Calculated properties

HSE06 hybrid DFT gives Ta substituting for Hf complexed with Ba substituting for Hf in m-hafnium oxide (lowest-energy configuration for each charge state) (remark: the supercell may bias an open shell's anisotropy; not checked against measurements) a lowest diagonal component of the elastic dipole tensor in its principal axes, for charge state -2 and a Fermi level at the valence band edge (positive if it swells the crystal) of 14.4 eV, an intermediate principal double-force moment of the defect (elastic dipole, positive = expansive), charge -2, Fermi level at the top of the valence band of 23.4 eV and a largest elastic dipole eigenvalue at charge -2, Fermi energy at the valence-band maximum (positive if the lattice expands) of 34.0 eV. r2SCAN meta-GGA gives a C interstitial complexed with B substituting for Si in 4H-silicon carbide (lowest-energy configuration for each charge state) (remark: not checked against measurements) a lowest eigenvalue of the elastic dipole tensor in charge state 0 (positive for lattice expansion) of -5.9 eV, a median of the three elastic dipole tensor eigenvalues for the defect with charge 0 (positive when the crystal tends to expand) of -4.1 eV and a highest principal component of the elastic dipole tensor, P_max (charge state 0, positive for expansion of the host) of 22.5 eV.